crystal & space group & theory & calculated band gap [eV] \\
\hline
TlBiO2 & Pm & HSE06 hybrid DFT & 2.45 \\
trigonal MnZn$_{2}$As$_{2}$ & P$\bar{3}$m1, #164 & HSE06 hybrid DFT & 0.48 \\
monoclinic WMoTe$_{3}$Se & Pm, #6 & HSE06 hybrid DFT & 1.49 \\
SnSiO4 & P2/c & r2SCAN meta-GGA & 3.49 \\
Cs2LiCeCl6 & Fm-3m & r²SCAN+rVV10 & 1.03 \\
orthorhombic K$_{2}$CuAuI$_{4}$ & Fmm2, #42 & HSE06 hybrid DFT & 3.31 \\
tetragonal LuOI & P4/nmm, #129 & HSE06+D3 & 4.21 \\
cubic Ti$_{2}$GeN$_{4}$ & Fd$\bar{3}$m, #227 & HSE06 hybrid DFT & 0.00 \\
orthorhombic Hg$_{3}$TeS$_{2}$ & Imm2, #44 & HSE06 hybrid DFT & 0.00 \\
irarsite (IrAsS) & P2$_{1}$3, #198 & HSE06 hybrid DFT & 2.43 \\
Be2ZnAs2 & P-3m1 & HSE06 hybrid DFT & 0.00 \\
monoclinic CsH$_{2}$PO$_{4}$ & P2$_{1}$, #4 & HSE06 hybrid DFT & 7.07 \\
cubic Ba$_{3}$PCl$_{3}$ & Pm$\bar{3}$m, #221 & DD-RSH-CAM with spin-orbit coupling & 2.41 \\
tetragonal Cs$_{3}$PtGe$_{4}$ & P4$_{2}$/mcm, #132 & r²SCAN+rVV10 & 0.00 \\
tetragonal LiCaCu$_{2}$N$_{2}$ & P$\bar{4}$m2, #115 & r2SCAN meta-GGA & 0.00 \\
tetragonal ThTiO$_{4}$ & I4$_{1}$/amd, #141 & HSE06 hybrid DFT & 5.50 \\